{"formula": "ordered Sn0.125Si0.875", "sg": "#215", "case": "+0.5% (001) biaxial strain", "xc": "GW (G0W0@PBEsol)", "calculated lowest direct band-gap energy E_dir [eV]": 0.571}
{"formula": "TiRu3CN3", "sg": "P3m1", "xc": "GGA-PBE", "average DOS within approximately ±0.2 eV of the Fermi level [states/eV per atom]": 0.561}
{"formula": "antiperovskite Cr3GaN", "case": "-1.2% (001) biaxial strain", "xc": "GGA-PBE", "minimum optical phonon frequency ω_min at the Γ point (imaginary modes negative) [cm-1]": 97.09}
{"formula": "intermetallic WCu", "sg": "#123", "xc": "GGA-PBEsol", "average DOS within approximately ±0.2 eV of the Fermi level [states/eV per atom]": 0.784, "average band velocity magnitude at E_F [10⁵ m/s]": 4.916}
{"formula": "scandium bismuth iron oxide (ScBi2FeO6)", "sg": "#146", "xc": "optB88-vdW", "remark": "not the ground state", "calculated E_gap [eV]": 0.8}
{"formula": "SnSSe", "sg": "#12", "xc": "PBE+D3(BJ)", "volume per atom [Å³/atom]": 24}
{"formula": "ordered Ge0.75Si0.25", "sg": "#156", "case": "-4.5% equibiaxial strain in (0001), other strain components zero", "xc": "PW91", "E(ε) − E(0) [meV atom⁻¹]": 59.00, "mean in-plane normal stress in the tension-positive convention [GPa]": -10.16}
{"formula": "tin hafnium sulfide (SnHfS4)", "sg": "#156", "xc": "PBE+D3(BJ)", "mass per unit volume [g cm⁻³]": 5.298, "average distance from each atom to its closest neighbor [angstrom]": 2.558, "unit-cell parameter a [angstrom]": 3.633, "unit-cell parameter c [angstrom]": 23.34, "avg. NN distance at the Hf site (6 neighbors) [angstrom]": 2.543}